Simulation summary

PBEsol run on Mg1 S4 Te2 Zn5 (space group #156) finished: elastic constant C33 = 122.7 GPa, elastic constant C44 = 13.50 GPa, Poisson's ratio (Hill average) = 0.336, longitudinal speed of sound in a polycrystal = 4.488 km/s, transverse speed of sound in a polycrystal = 2.231 km/s, elastic Debye temperature = 263.7 K
PBEsol run on wurtzite zinc selenide (space group #186), at 2 GPa finished: elastic constant C33 = 135.3 GPa, elastic constant C44 = 22.88 GPa, Poisson's ratio (Hill average) = 0.334, longitudinal speed of sound in a polycrystal = 4.485 km/s, transverse speed of sound in a polycrystal = 2.242 km/s, elastic Debye temperature = 268.1 K; vs observed: ZnSe (F-43m) at ambient pressure: longitudinal speed of sound 4.27 km/s (298 K), transverse speed of sound 2.46 km/s, Debye temperature 271 K (calorimetric, extrapolated to 0 K); ZnSe (zinc blende, F-43m) at ambient pressure: Poisson's ratio 0.28